How well do first-principles methods describe (NH4)2SiF6 (Fm-3m)?

Formation energy
- calculated, rev-vdW-DF2: -1.625 eV/atom
- lab: -2681.7 kJ/mol, or -1.6349 eV/atom (formation enthalpy, 298 K)
- lab: -629.7 kcal/mol, or -1.606 eV/atom (formation enthalpy, 298 K)
- lab: -2687 kJ/mol, or -1.638 eV/atom (formation enthalpy, cubic)

Density
- calculated, rev-vdW-DF2: 1.82 g/cm³
- lab: 2.011 g/cm³ (298 K)
- lab: 2.01 g/cm³